Simulation summary

With DFT-PBEsol, we obtain for Sc4Pb5Ge3 (scandium lead germanide) [Cm] an average distance between Ge and its 8 nearest neighbours of 3.036 angstrom and an average distance between Pb and its 8 nearest neighbours of 3.066 angstrom. With DFT-r2SCAN, we obtain for ordered Nb3Sn0.5Ge0.5C [Amm2] an average distance between Ge and its 8 nearest neighbours of 2.705 angstrom.